Computed values

DD-PBE0 on HSE06 geometries run on c-Si, Rh interstitial, charge +1, spin 1, about Td symmetry, nucleus: Si with 4 Si at 2.35 to 2.36 Å, 4.54 Å from the atom with the most spin, mean of 12 alike (remark: the isotropic part lacks core polarization) finished: isotropic part of the ²⁹Si hyperfine tensor = -5.99 MHz, anisotropic part b of the silicon-29 hyperfine interaction (where A∥ = a + 2b) = -1.51 MHz
r2SCAN run on an extra Rh atom in amorphous Al3O3N, charge +1, mean over cells' lowest sites (remark: this method missed its lab check; a learned potential made the glass) finished: NN distance around Rh = 2.08 angstrom
r2SCAN+rVV10 on rescaled r2SCAN geometries run on Al₃Ti (I4/mmm, No. 139), S hopping between interstitial positions (remark: not checked against measurements) finished: migration energy for three-dimensional diffusion excluding zero-point energy = 1.05 eV, energy barrier to diffusion in 3D with zero-point vibrational energy from r2SCAN = 1.02 eV
HSE06 ΔSCF on r2SCAN geometries run on monoclinic HfO₂ (P2₁/c, No. 14), Nb–C defect pair (Nb_Hf–C_O), charge -1, on the O site with 4 Hf at 2.14 to 2.25 Å, atom: Hf with 6 O at 2.05 to 2.27 Å and 1 C at 2.20 Å, 2.2 Å from the defect (remark: such values missed their lab check, which had only other elements; the frozen core may make Hf's shifts 10 to 20% too large) finished: Hf 4f core-level shift relative to the perfect crystal = -0.88 eV